DFT-r2SCAN run on SrMgZnIn₂ (I4mm) finished: reflectance trough wavelength = 610 nm, reflectance at the dip minimum = 57 %
DFT-r2SCAN run on YMgRhCu (F-43m) finished: ΔE_f = -0.41 eV per atom